With DFT (r2SCAN), we obtain for a (010)-oriented Ba2RuO2Se2 surface [C2/m, no. 12] (8.0 Å thick film) a maximum atom-resolved spin moment of 1.284 μB. Calculations on BaCuMnSe3 [Cmcm] with optB88-vdW yield a net spin moment of 0.68 μB/atom. With MS1, we obtain for silicon incorporated on the antimony sublattice (SiSb) in Rh4Zn3Sb [I4/mmm, no. 139] (1 in every 4 substituted) (remark: doubtful: it includes the strain energy of another functional's geometry) a substitutional energy of -0.84 eV. Calculations on Ta2NiPtSi2 [P-4m2, no. 115] with mBEEF (remark: doubtful: the cell and its end members may not have kept one structure) yield a mixing enthalpy with respect to F-43m TaPtSi and F-43m TaNiSi of -15.92 meV/atom.